GGA-PBEsol gives N substituting for O (site 7 of 8) in Zr2MoWO10 (space group Cm) (10% N) a total spin magnetic moment of the cell of 1 μ_B and a maximum atom-resolved spin moment of 0.404 μ_B.

r²SCAN predicts that a neutral antimony antisite on the iron site in half-Heusler TaFeSb (24-atom cell) (remark: doubtful) has a total spin magnetic moment of the cell of 0.250 μ_B and a maximum atom-resolved spin moment of 0.159 μ_B.

LDA gives a neutral aluminum vacancy defect in Al1 O3 Sc1 (space group R32, rhombohedral) (40-atom cell) a total spin magnetic moment of the cell of 3 μ_B and a maximum atom-resolved spin moment of 0.445 μ_B.

r²SCAN gives lead replacing gallium in ordered In$_{0.5}$Ga$_{0.5}$AlO$_{3}$ (space group R3, rhombohedral) (1 in 4) a total spin magnetic moment of the cell of 1 μ_B and a maximum atom-resolved spin moment of 0.238 μ_B.

r²SCAN gives indium replacing silicon in 3C-SiC (space group F$\bar{4}$3m, cubic) (1 in 27) (remark: doubtful) a total spin magnetic moment of the cell of 0.989 μ_B.

WC predicts that a neutral gallium vacancy defect (3-fold site) in As1 Ga3 N2 (space group Cmc2$_{1}$, orthorhombic) (36-atom cell) has a total spin magnetic moment of the cell of 1 μ_B and a maximum atom-resolved spin moment of 0.346 μ_B.

GGA-PBE predicts that indium replacing hafnium in Hf1 Mg1 N2 (space group I$\bar{4}$2d, tetragonal) (1 in 8) has a total spin magnetic moment of the cell of 0.934 μ_B and a maximum atom-resolved spin moment of 0.117 μ_B.

GGA-PBEsol gives indium replacing tungsten in a sheet of Se1 Te1 W1 (1 in 12) (remark: doubtful) a total spin magnetic moment of the cell of 0.988 μ_B.